Computed values

Task: estimate the rev-vdW-DF2//r2SCAN+rVV10 result for the reaction O-GaMe2* + H2O → O-GaMe(OH)* + CH4 (co-reactant's ligand exchange; following O-H* + GaMe3 → O-GaMe2* + CH4; the grafted Ga is bonded to one O and one OH of the surface) on α-cristobalite SiO2(101) with 4.9 single silanols per nm² (1.63 nm² cell) (remark: not checked against measurements).
Answer: precursor-state adsorption energy before reaction (negative = bound) -0.81 eV, reaction energy with both reactants and products at infinite separation -0.59 eV, E_rxn at the most stable site found (separated products vs. separated reactants) -1.09 eV, product-complex energy relative to the separated reactants (products adsorbed, not yet desorbed) -0.73 eV and desorption energy of the gaseous product 0.14 eV

Q: What does RPBE//r2SCAN+rVV10 give for the reaction PCl3(g) → PCl2* + Cl* (dissociative adsorption; the two halves go to opposite ends of two neighbouring dimers) at whichever two nearby dimer atoms give the lowest path (bare Si and bare Si) on 2×1-reconstructed clean Si(001) (A = 2.36 nm² per surface cell) (remark: not checked against measurements)?
A: The precursor-state adsorption energy before reaction (negative = bound) is 0.02 eV, the product energy referenced to the separated reactants is -1.80 eV and the reaction energy at the most stable site found, from separated reactants to product is -2.02 eV.